DFT results

Task: estimate the ωB97M-V/SMD//B3LYP-D4 result for the H3PO4-assisted aqueous reaction of H2O with the ring cluster SiF2NH(SiH2NH) (a model of silicon nitride) that breaks the Si–N bond of SiF2-NH (3 further explicit waters, etchant at 1 mol/L, associative path) (remark: this method missed its lab check).
Answer: electronic energy of the adduct (third intermediate) referenced to the infinitely separated reactants -113.9 kJ mol⁻¹, electronic energy of the fourth transition state (hydrogen transfer) relative to the isolated reactants -97.1 kJ mol⁻¹, E(adduct INT4) − E(separated reactants) -98.6 kJ mol⁻¹, electronic energy of INT5 (adduct) relative to the isolated reactants -97.5 kJ mol⁻¹, electronic energy of the fifth transition state (Si–O bond breaking) relative to the isolated reactants -91.8 kJ mol⁻¹ and electronic energy of the sixth intermediate relative to the separated reactants (adduct) -130.6 kJ/mol

Q: What does LAK on r2SCAN geometries give for a Ga atom (bonded to 5 O; to 4 O without the defect; 3.49 Å from the defect) at interstitial H (charge -1; as a hydroxyl; nearest metals Zn at 2.6 Å, Zn at 2.7 Å, In at 3.0 Å, Ga at 3.5 Å and In at 3.8 Å) in amorphous InGaZnO4 of low density (4.75 g/cm³) (remark: such values missed their lab check; a learned potential made the glass; the structure isn't a minimum in HSE06; metals trap two of the electrons, and in HSE06 such forms are almost never as stable as charge +1; includes a lasting rearrangement of the glass)?
A: The quadrupole interaction constant C_Q of the ⁷¹Ga nucleus is -19.7 MHz.

Task: estimate the DD-RSH-CAM result for arsenic substituting for magnesium (AsMg) in cubic ordered Mg0.75Cd0.25Te [P-43m] (an ordered alloy) (remark: this charge state isn't settled).
Answer: shortest As–Te bond length, q = +2 2.70 Å and arsenic displacement from the lattice site in the +2 charge state 0.01 Å

Task: estimate the rev-vdW-DF2 result for SiH2Cl2 adsorbed on Si-terminated NbSi2(10-12) precovered with 9.1 Cl per nm² (1.53 nm² cell) (remark: this method missed its lab check on clean surfaces; the surface itself rearranges; the layer rearranges into a lower form than its reference; an adsorbed state may be short-lived; it may split as it lands; the layer has a lower arrangement that the search missed; the search may have missed a lower arrangement of the layer; may include a further rebuilding of the surface).
Answer: E_ad (negative = bound) -0.36 eV